Simulation summary

When orthorhombic Pt3LaGe [Cmcm, No. 63] is calculated with DFT-r2SCAN, the principal component of the electric field gradient at the lanthanum site is -0.99 ×10²¹ V/m², the ηQ(La) is 0.50, the abs(CQ) for La is 4.92 MHz and the highest nuclear quadrupole resonance frequency of lanthanum is 1.03 MHz.

When monoclinic AuCs4IBr2 [P2/m, No. 10] is calculated with r2SCAN+rVV10, the principal component of the electric field gradient at the gold site is 1.00 ×10²¹ V/m², the ηQ(Au) is 0.80, the abs(CQ) for Au is 13.3 MHz and the highest nuclear quadrupole resonance frequency of gold is 7.33 MHz.

When rhombohedral Pt3Hf2Mg2 [R-3m, No. 166] is calculated with DFT-r2SCAN, the principal component of the electric field gradient at the hafnium site is 26.5 ×10²¹ V/m².

When orthorhombic Ga4PtSc [Cmcm, No. 63] is calculated with DFT-r2SCAN, the principal component of the electric field gradient at the platinum site is 10.3 ×10²¹ V/m² and the ηQ(Pt) is 0.18.

When tetragonal Ga4Au4Ba [P4_2/nmc, No. 137] is calculated with DFT-r2SCAN, the principal component of the electric field gradient at the gold site is -10.4 ×10²¹ V/m² and the ηQ(Au) is 0.20.

When tetragonal AuAgPdCa [I-4m2, No. 119] is calculated with DFT-r2SCAN, the principal component of the electric field gradient at the gold site is 18.9 ×10²¹ V/m² and the ηQ(Au) is 0.00.

When monoclinic Zn5Ir2La5 [C2/m, No. 12] is calculated with DFT-r2SCAN, the principal component of the electric field gradient at the iridium site is 31.4 ×10²¹ V/m², the ηQ(Ir) is 0.18, the abs(CQ) for Ir is 620 MHz and the highest nuclear quadrupole resonance frequency of iridium is 311 MHz.

When orthorhombic Pt2Ir3V3 [Immm, No. 71] is calculated with DFT-r2SCAN, the principal component of the electric field gradient at the platinum site is -2.38 ×10²¹ V/m² and the ηQ(Pt) is 0.35.

When NiIr3B3 [R-3] is calculated with DFT-r2SCAN, the principal component of the electric field gradient at the iridium site is 14.3 ×10²¹ V/m² and the ηQ(Ir) is 0.86.

When monoclinic Ni2CoLa8 [C2/m, No. 12] is calculated with DFT-r2SCAN, the principal component of the electric field gradient at the cobalt site is -10.2 ×10²¹ V/m², the ηQ(Co) is 0.35, the abs(CQ) for Co is 104 MHz, the highest nuclear quadrupole resonance frequency of cobalt is 21.9 MHz, the principal component of the electric field gradient at the nickel site is 5.62 ×10²¹ V/m² and the ηQ(Ni) is 0.55.

When rhombohedral UCe3Rb3Se8 [R-3m, No. 166] is calculated with r2SCAN+rVV10, the principal component of the electric field gradient at the rubidium site is -4.16 ×10²¹ V/m², the ηQ(Rb) is 0.24, the abs(CQ) for Rb is 13.4 MHz and the highest nuclear quadrupole resonance frequency of rubidium is 6.78 MHz.

When trigonal HgBaLiF6 [P312, No. 149] is calculated with DFT-r2SCAN, the principal component of the electric field gradient at the mercury site is 3.30 ×10²¹ V/m², the ηQ(Hg) is 0.00, the abs(CQ) for Hg is 30.9 MHz and the highest nuclear quadrupole resonance frequency of mercury is 15.5 MHz.

We ran r2SCAN+rVV10 on orthorhombic AuLaSrSe3 [Pnma, No. 62] and found that its principal component of the electric field gradient at the gold site is -9.11 ×10²¹ V/m², its ηQ(Au) is 0.84, its abs(CQ) for Au is 121 MHz and its highest nuclear quadrupole resonance frequency of gold is 67.0 MHz.

We ran r2SCAN+rVV10 on triclinic C12H10Cl2HgN2 [P-1, No. 2] and found that its principal component of the electric field gradient at the mercury site is -19.2 ×10²¹ V/m², its ηQ(Hg) is 0.15, its abs(CQ) for Hg is 180 MHz and its highest nuclear quadrupole resonance frequency of mercury is 90.1 MHz.

We ran r2SCAN+U+rVV10 on HgNpVI6 [P312] and found that its principal component of the electric field gradient at the mercury site is -3.32 ×10²¹ V/m², its ηQ(Hg) is 0.00, its abs(CQ) for Hg is 31.1 MHz and its highest nuclear quadrupole resonance frequency of mercury is 15.5 MHz.

When tetragonal Zn4Au2Mg [P4_2/mnm, No. 136] is calculated with DFT-r2SCAN, the principal component of the electric field gradient at the gold site is 26.7 ×10²¹ V/m² and the ηQ(Au) is 0.06.

We ran DFT-r2SCAN on orthorhombic Pd2IrNb2 [Immm, No. 71] and found that its principal component of the electric field gradient at the niobium site is -1.45 ×10²¹ V/m², its principal component of the electric field gradient at the iridium site is 9.22 ×10²¹ V/m² and its ηQ(Ir) is 0.94.

We ran DFT-r2SCAN on CaIrSi2 [Cmcm] and found that its principal component of the electric field gradient at the iridium site is 15.2 ×10²¹ V/m² and its ηQ(Ir) is 0.91.

We ran r2SCAN+rVV10 on hexagonal BiAuLa [P6_3/mmc, No. 194] and found that its principal component of the electric field gradient at the gold site is -12.0 ×10²¹ V/m², its ηQ(Au) is 0.00, its abs(CQ) for Au is 159 MHz and its highest nuclear quadrupole resonance frequency of gold is 79.6 MHz.

When triclinic Ir2Ca13 [P-1, No. 2] is calculated with DFT-r2SCAN, the principal component of the electric field gradient at the iridium site is 1.68 ×10²¹ V/m², the ηQ(Ir) is 0.80, the abs(CQ) for Ir is 33.2 MHz and the highest nuclear quadrupole resonance frequency of iridium is 18.3 MHz.

When rhombohedral Ir3YSi7 [R-3c, No. 167] is calculated with DFT-r2SCAN, the principal component of the electric field gradient at the iridium site is -13.1 ×10²¹ V/m², the ηQ(Ir) is 0.62, the abs(CQ) for Ir is 259 MHz and the highest nuclear quadrupole resonance frequency of iridium is 138 MHz.

When Cs2PtHg [P-3m1] is calculated with DFT-r2SCAN, the principal component of the electric field gradient at the mercury site is -66.1 ×10²¹ V/m², the ηQ(Hg) is 0.00, the abs(CQ) for Hg is 619 MHz and the highest nuclear quadrupole resonance frequency of mercury is 309 MHz.

When tetragonal Au3HfMg2 [P4/mmm, No. 123] is calculated with DFT-r2SCAN, the principal component of the electric field gradient at the hafnium site is 5.61 ×10²¹ V/m².

When Cs3KAu2O [Immm] is calculated with DFT-r2SCAN, the principal component of the electric field gradient at the gold site is -2.12 ×10²¹ V/m² and the ηQ(Au) is 0.67.